DFT results

We ran r²SCAN+rVV10 on wurtzite AlN with Mg on 16.7% of the cation sites and Zr on 16.7% of the cation sites (stress-free, one quasi-random Al32Mg8Zr8N48 cell, uniform polarization reversal through the layered hexagonal structure) (remark: not checked against measurements) and found that its switching barrier is 107.4 meV per formula unit, its energy of the reversed state relative to the start, with the dopants left in place is -6.0 meV per formula unit and its spontaneous polarization (half the charge switched along c) is 114.9 μC/cm².

When Te_Sb in AlSb (aluminum antimonide) (1×10²⁰ cm⁻³ of defects in the +1 charge state, neglecting phonon-carrier scattering) is calculated with r²SCAN + T-matrix and Boltzmann transport (remark: this method missed its lab check on dopants that give free carriers; the defect's scattering is probably a little low), the mean phonon-defect scattering rate (0.5 THz) is 0.0020 ns⁻¹, the mean phonon-defect scattering rate (1 THz) is 0.041 ns⁻¹, the mean phonon-defect scattering rate (1.5 THz) is 0.63 ns⁻¹, the mean phonon-defect scattering rate (2 THz) is 3.0 ns⁻¹ and the mean phonon-defect scattering rate (3 THz) is 2.5 ns⁻¹.

We ran dielectric-dependent range-separated hybrid r²SCAN on nickel adatom on free-standing single-layer 1T-SnSe2 (remark: the defect holds the carrier little better than the perfect sheet does; such values missed their lab check) and found that its transition level above valence band (+2/+1) is -0.21 eV, its transition level below conduction band (+2/+1) is 2.58 eV and its transition level relative to the vacuum level (+2/+1) is -7.26 eV.

When F bound to the Al vacancy in RhAl (rhodium aluminide) (space group Pm-3m) (F neighboring 8 Rh and 6 Al, vacancy creation included, reference states: F2(g) for added F, elemental aluminum for removed Al) is calculated with PBEsol on rescaled r²SCAN geometries (remark: not checked against measurements), the solution energy (without zero-point energy) is 1.46 eV and the solution energy (with zero-point energy from r2SCAN) is 1.45 eV.

We ran HSE06 (partly with r²SCAN force constants) + T-matrix and Boltzmann transport on Fe on Mg's site in MgO (space group Fm-3m) (charge +1, 5 unpaired electrons, no free-carrier scattering) (remark: the same calculation in r2SCAN missed its lab check on dopants that give free carriers; the defect's scattering is probably a little low; leaves out scattering by the defect's spin or reorientation) and found that its lattice thermal conductivity at 300 K (1e17 defects/cm³) is 54.9 W/(m K), its lattice thermal conductivity at 300 K (1e18 defects/cm³) is 54.7 W/(m K), its lattice thermal conductivity at 300 K (1e19 defects/cm³) is 53.7 W/(m K), its lattice thermal conductivity at 300 K (1e20 defects/cm³) is 46.8 W/(m K) and its lattice thermal conductivity at 300 K (1e21 defects/cm³) is 28.5 W/(m K).

When scandium and tantalum co-doped tetragonal-phase ZrO2 (P42/nmc), at 12.5% and 12.5% of cation sites, respectively (σ = 0, single SQS configuration, Zr24Sc4Ta4O64) is calculated with r²SCAN+rVV10 (remark: not checked against measurements), the mean optical permittivity is 5.09.

We ran PBE0-D3(BJ)//ωB97X-D3(BJ) on gaseous ZrS (name: zirconium monosulfide) (remark: not checked against measurements; a ground state's spin is unsure) and found that its adiabatic ionization energy is 6.84 eV, its vertical electron affinity is 1.27 eV and its adiabatic electron affinity is 1.35 eV.

When a slab model of the tetragonal Hf0.5Zr0.5O2 (112) surface (P42/nmc, free-standing, 8 cation layers) (alternating Hf/Zr planes, NH replacing O at a coverage of 1 per 37 Å² per side, indexed to a 3.6 × 3.6 × 5.2 Å cell) is calculated with r²SCAN+rVV10 (remark: not checked against measurements; it may have no barrier to the lower form; sensitive to the arrangement of H; only metastable), the change from the bulk in the spacing between cation layers 7 and 8 (counted from the face with the higher vacuum level) is -14.8 %.